Simulation summary

1. the reaction Mo(C6H6)2* → Mo(C6H6)* + C6H6* on Mo/Si-terminated tetragonal MoSi2(110): rev-vdW-DF2 (remark: DFT didn't follow the whole path) d_TS(Mo-C), breaking bond 2.33 angstrom, abs(ν_imag) at the TS, rigid slab 307 1/cm, net QTAIM charge on the adsorbate in the transition state 0.13 e, zero-point energy contribution to the forward activation barrier -0.12 eV
2. reaction Mo(CH2CHCH2)Cp(CO)2* → MoCp(CO)2* + CH2CHCH2* on Mo(321) precovered with 6.6 CO per nm², A = 1.67 nm²: rev-vdW-DF2 (remark: the barrier may be far too high, as the path may not begin at the reactant's lowest pose; the saddle is mainly another motion than the bond's breaking) d_TS(Mo-C), breaking bond 2.60 angstrom, abs(ν_imag) at the TS, rigid slab 37 1/cm, net QTAIM charge on the adsorbate in the transition state -2.09 e, zero-point energy contribution to the forward activation barrier 0.10 eV